{"compound": "Mg substituting for In near the a-HfO₂/a-In₂O₃ interface", "system": "in the amorphous In₂O₃, 3.0 Å away from interface 1", "method": "TASK", "remark": "one site in one model; shallow levels aren't counted; includes a wider rearrangement of the stack", "stable charge state q at E_F = E_V (amorphous In₂O₃) [e]": 1, "thermodynamically stable charge state for E_F at the a-In₂O₃ CBM [e]": -1}